Compound, Space group, Case, Theory, Result
Hf8NiCo3, "P4/mmm, No. 123", -, DFT-PBEsol, volume 17.0 Å³/atom
UCuAs2, "P4/nmm, No. 129", -, SevenNet-0 (machine-learned potential), volume 18.5 Å³/atom
WC-type molybdenum mononitride, "P-6m2, No. 187", -, DFT-PBEsol, elastic Debye temperature 695.2 K
La3Cu4Sn4, "I-43m, No. 217", -, PET-OMat-S (machine-learned potential), formation energy -0.42 eV/atom
RbCo3O6, "C2/m, No. 12", ε_biax = -2% in the (010) plane, DFT-PBEsol, volume 12.9 Å³/atom
zinc metastannate (ZnSnO3), "P4/mbm, No. 127", -, DFT (LDA), volume 11.3 Å³/atom
B11 TiAu, P4/nmm, -1% biaxial strain in the (001) plane, LDA+SOC, density of states within about 0.2 eV of the Fermi level 0.527 states/eV per atom; mean Fermi velocity 3.925 10⁵ m/s
Al3AuO6, "P-1, No. 2", -, DFT-HSE06, theoretical smallest direct gap 3.431 eV